Simulation summary

Calculations on CrFeIr2 [Pmmm, No. 47] (ε_biax = +3% in the (001) plane) with PBEsol (remark: doubtful) yield a longest distance from Cr to its first shell of neighbours of 2.729 Å and a strain normal to the (001) plane of -1.203 %.
With r2SCAN, we obtain for Cr4CP3 [C2, No. 5] (pressure: 4 GPa) a longest distance from Cr to its first shell of neighbours of 2.517 Å and a change in volume of -3.431 %.